formula; symmetry; functional; result
Mn2FeZnC; P4/mmm; DFT (r2SCAN); "electrons per atom (filled shells, C 2p) 3.7; band centre from the Fermi level (filled shells, C 2p) -4.90 eV"
L10 TiGa; -; DFT (r2SCAN); "electrons per atom (filled shells, Ti 3d) 3.0; band centre from the Fermi level (filled shells, Ti 3d) -1.49 eV; electrons per atom (filled shells, Ga 4s) 1.1; band centre from the Fermi level (filled shells, Ga 4s) -7.01 eV; electrons per atom (filled shells, Ga 4p) 2.4; band centre from the Fermi level (filled shells, Ga 4p) -3.26 eV"
Sb; I41/amd; r2SCAN+rVV10; "electrons per atom (filled shells, Sb 5s) 1.8; band centre from the Fermi level (filled shells, Sb 5s) -9.17 eV; electrons per atom (filled shells, Sb 5p) 3.1; band centre from the Fermi level (filled shells, Sb 5p) -3.31 eV"
Zr8Si; I4/mmm; DFT (r2SCAN); "electrons per atom (filled shells, Zr 4d) 3.1; band centre from the Fermi level (filled shells, Zr 4d) -1.42 eV; electrons per atom (filled shells, Si 3p) 3.1; band centre from the Fermi level (filled shells, Si 3p) -2.95 eV"
Zr5Al3S; P63/mcm; DFT (r2SCAN); "electrons per atom (filled shells, Zr 4d) 3.1; band centre from the Fermi level (filled shells, Zr 4d) -1.78 eV; electrons per atom (filled shells, Al 3p) 2.4; band centre from the Fermi level (filled shells, Al 3p) -1.77 eV; electrons per atom (filled shells, S 3p) 4.4; band centre from the Fermi level (filled shells, S 3p) -5.62 eV"
ZrVRh6; P4/mmm; DFT (r2SCAN); "electrons per atom (filled shells, Zr 4d) 2.9; band centre from the Fermi level (filled shells, Zr 4d) -2.95 eV; electrons per atom (filled shells, V 3d) 3.7; band centre from the Fermi level (filled shells, V 3d) -2.31 eV; electrons per atom (filled shells, Rh 4d) 8.2; band centre from the Fermi level (filled shells, Rh 4d) -2.89 eV"
Li4Ge5O12; P-1; DFT (r2SCAN); "electrons per atom (filled shells, Ge 4s) 0.6; band centre from the valence band top (filled shells, Ge 4s) -7.31 eV; electrons per atom (filled shells, Ge 4p) 1.0; band centre from the valence band top (filled shells, Ge 4p) -4.29 eV; electrons per atom (filled shells, O 2p) 5.1; band centre from the valence band top (filled shells, O 2p) -2.44 eV"
YPd2Ga4; Pnma; DFT (r2SCAN); "electrons per atom (filled shells, Y 4d) 2.2; band centre from the Fermi level (filled shells, Y 4d) -2.65 eV; electrons per atom (filled shells, Pd 4d) 9.2; band centre from the Fermi level (filled shells, Pd 4d) -3.81 eV; electrons per atom (filled shells, Ga 4s) 1.1; band centre from the Fermi level (filled shells, Ga 4s) -6.61 eV"